Simulation summary

DFT (r2SCAN) gives Nb<sub>Si</sub> (site 2 of 5) in 15R-silicon carbide (1-in-20 replacement) (remark: doubtful: two programs disagree under PBEsol) a substitution energy of 3.4 eV.
DFT (r2SCAN) gives F<sub>O</sub> in Y<sub>2</sub>AuP<sub>2</sub>O in C2/m (1-in-6 replacement) a lattice constant a of 14.95 Å, a lattice constant b of 4.114 Å, a lattice constant c of 9.409 Å, a mean distance from the doped site to its 4 nearest neighbours of 2.416 Å and a change in volume per atom of 0.086 %.